compound & symmetry & system & theory & remark & result \\
\hline
cobalt nickel silicide (Co$_{3}$NiSi$_{8}$) & #47 & +1% uniaxial deformation along [001] & GFN1-xTB (tight binding) & - & energy relative to the unstrained cell 0.396 meV/atom; uniaxial stress, positive in tension 1.001 GPa \\
CoAg2Cu & P-6m2 & -0.5% biaxial strain in the (0001) plane & PET-OMat-S (machine-learned potential) & - & energy relative to the unstrained cell 0.523 meV/atom; mean in-plane stress, positive in tension -1.159 GPa \\
potassium rubidium sulfide (K$_{5}$RbS$_{6}$) & #38 & -3% equibiaxial strain in (100) & DFT-PBE & - & energy relative to the unstrained cell 6.513 meV/atom; mean in-plane stress, positive in tension -1.084 GPa \\
B20 CoSi & - & -1% uniaxial deformation along [001] & DFT-PBEsol & - & energy relative to the unstrained cell 1.137 meV/atom; uniaxial stress, positive in tension -3.293 GPa \\
cadmium zinc oxide (CdZnO$_{2}$) & #115 & -0.75% uniaxial deformation along [100] & CHGNet 0.3.0 (machine-learned potential) & - & energy relative to the unstrained cell 0.190 meV/atom; uniaxial stress, positive in tension -0.564 GPa \\
GeSe & - & free-standing 2D crystal, under an in-plane biaxial strain of -1.5% & DFT-PBEsol & - & energy relative to the unstrained cell 4.820 meV/atom; mean in-plane stress, positive in tension -1.198 N/m \\
Hg$_{3}$AsSe$_{4}$I & - & free-standing 2D crystal, under an in-plane biaxial strain of +2% & SevenNet-l3i5 (machine-learned potential) & - & energy relative to the unstrained cell 3.112 meV/atom; mean in-plane stress, positive in tension 0.415 N/m \\
Sr3Ru2O7 & I4/mmm & -2.25% biaxial strain in the (100) plane, other dimensions held & PET-OMat-S (machine-learned potential) & - & energy relative to the unstrained cell 14.38 meV/atom; mean in-plane stress, positive in tension -8.098 GPa \\
lanthanum iron phosphide (LaFe$_{4}$P$_{12}$) & #204 & +1% (001) biaxial strain, out-of-plane dimension fixed & DFT-PBEsol & - & energy relative to the unstrained cell 3.495 meV/atom; mean in-plane stress, positive in tension 4.130 GPa \\
SnGeSeTe & #99 & +3% uniaxial deformation along [100] & DFT-PBEsol & - & energy relative to the unstrained cell 3.435 meV/atom; uniaxial stress, positive in tension 1.351 GPa \\
arsenopyrite FeAsS & - & -2% equibiaxial strain in (100) & DFT-PBEsol & doubtful & energy relative to the unstrained cell 16.53 meV/atom \\
KNaTaNbO$_{6}$ & #47 & -1.6% equibiaxial strain in (100) & DFT-PBEsol & - & energy relative to the unstrained cell 10.88 meV/atom; mean in-plane stress, positive in tension -8.697 GPa \\
rock-salt LaP & - & shear strain of +2.4% between the [110] and [001] directions & PBE+D3 & - & energy relative to the unstrained cell 1.528 meV/atom; shear stress 0.745 GPa \\
indium gallium antimonide (InGa$_{2}$Sb$_{3}$) & #44 & -2% equibiaxial strain in (001) & DFT-PBEsol & - & energy relative to the unstrained cell 6.100 meV/atom; mean in-plane stress, positive in tension -1.596 GPa \\
elpasolite Cs2LiYCl6 & Fm-3m & +1% biaxial strain in the (110) plane & MACE-MPA-0 (machine-learned potential) & - & energy relative to the unstrained cell 0.648 meV/atom; mean in-plane stress, positive in tension 0.341 GPa \\
Ni-Ag-Cu-Ga compound Ni$_{2}$Ag$_{3}$Cu$_{2}$Ga & #47 & -1% equibiaxial strain in (001) & vdW-DF-cx & doubtful: it includes the strain energy of another functional's geometry & energy relative to the unstrained cell -1.707 meV/atom \\
aluminum nitride (AlN) & - & +2% strain along [0001], no Poisson relaxation & MEAM (force field) & - & energy relative to the unstrained cell 4.605 meV/atom; uniaxial stress, positive in tension 6.989 GPa \\
W2MoO9 & P-3m1 & -1.6% uniaxial strain along [0001] & CHGNet 0.3.0 (machine-learned potential) & - & energy relative to the unstrained cell 1.499 meV/atom; uniaxial stress, positive in tension -2.079 GPa \\
barium manganese rhenium antimonide (Ba$_{2}$MnReSb$_{4}$) & #119 & +1.5% uniaxial deformation along [110] & SevenNet-0 (machine-learned potential) & - & energy relative to the unstrained cell 1.097 meV/atom; uniaxial stress, positive in tension 0.776 GPa \\
tantalum lead selenide (TaPbSe$_{2}$) & #187 & shear strain of +4.5% between the [0001] and [1$\bar{1}$00] directions & PET-MAD-S 1.6 (machine-learned potential) & - & energy relative to the unstrained cell 0.776 meV/atom; shear stress 0.244 GPa \\
Rh-Pt-Pb compound RhPtPb$_{4}$ & #67 & +2% strain along [100], no Poisson relaxation & MACE-MPA-0 (machine-learned potential) & - & energy relative to the unstrained cell 3.203 meV/atom; uniaxial stress, positive in tension 2.105 GPa \\
rock-salt ScN & Fm-3m & +1.5% shear strain between [001] and [110] & DFT-PBE & - & energy relative to the unstrained cell 1.304 meV/atom; shear stress 2.452 GPa \\
beta-NaS & #194 & -1% uniaxial deformation along [0001] & DFT-PBE & - & energy relative to the unstrained cell 0.491 meV/atom; uniaxial stress, positive in tension -0.416 GPa \\
ZrTiO4 & I-4m2 & +1% uniaxial strain along [110], other dimensions held & rigid-ion Morse (force field) & - & energy relative to the unstrained cell 1.292 meV/atom; uniaxial stress, positive in tension 3.180 GPa \\
In$_{6}$NP$_{3}$Sb$_{2}$ & #156 & -2.4% uniaxial deformation along [1$\bar{1}$00] & DFT-r2SCAN & - & energy relative to the unstrained cell 3.012 meV/atom; uniaxial stress, positive in tension -1.550 GPa \\
Pd$_{6}$GeSi$_{2}$ & #189 & +0.5% uniaxial deformation along [11$\bar{2}$0] & SevenNet-0 (machine-learned potential) & - & energy relative to the unstrained cell 0.047 meV/atom; uniaxial stress, positive in tension 0.184 GPa \\
tetragonal SrSnO$_{3}$ & - & +1.5% uniaxial deformation along [001] & rigid-ion Morse (force field) & - & energy relative to the unstrained cell 2.115 meV/atom; uniaxial stress, positive in tension 3.311 GPa \\
lead zirconium titanium oxide (Pb$_{3}$ZrTi$_{2}$O$_{9}$) & #25 & +2% (001) biaxial strain, out-of-plane dimension fixed & SevenNet-l3i5 (machine-learned potential) & doubtful: it relaxed to a cell whose proportions differ from the given one's by over 8% & energy relative to the unstrained cell 8.631 meV/atom; mean in-plane stress, positive in tension 4.553 GPa \\
Co3C & Pnma & -1.2% uniaxial strain along [100] & MACE-MPA-0 (machine-learned potential) & - & energy relative to the unstrained cell 1.090 meV/atom; uniaxial stress, positive in tension -3.305 GPa \\
YLuSi$_{2}$O$_{7}$ & #5 & -0.8% uniaxial deformation along [001] & PET-MAD-S 1.6 (machine-learned potential) & - & energy relative to the unstrained cell 0.313 meV/atom; uniaxial stress, positive in tension -0.977 GPa \\
cristobalite-type BPO$_{4}$ & #82 & +0.5% uniaxial deformation along [100] & DFT-PBE & - & energy relative to the unstrained cell -0.010 meV/atom; uniaxial stress, positive in tension 0.580 GPa \\
TaSiC$_{2}$ & #6 & +2% equibiaxial strain in (001) & MACE-MPA-0 (machine-learned potential) & - & energy relative to the unstrained cell 8.511 meV/atom; mean in-plane stress, positive in tension 5.335 GPa \\